Computed values

According to a mean-field microkinetic model on RPBE//rev-vdW-DF2 (worse than guessing on published processes), thermally activated (plasma-free) ALD of TiN on TiN(100) exposing both N and Ti, exposures in the order Ti(CH3)Cl3, H2, NH3 (doses: 10 Pa for 2 s then 100 Pa for 10 s then 100 Pa for 10 s, with 5 s purges) (remark: this model missed its lab check; the model lacks some of a nitride's states, so a lack of growth may be false; growth from the precursor alone may be false; the model has no sink for the precursor's carbon, so any that stays limits growth; no growth of TiN; that may be false, as this functional puts deposition too far uphill; not yet steady) has a net number of N atoms deposited per unit area per cycle at 400 °C of 0.059 atoms/nm² and a net number of Ti atoms deposited per unit area per cycle at 400 °C of 0.067 atoms/nm².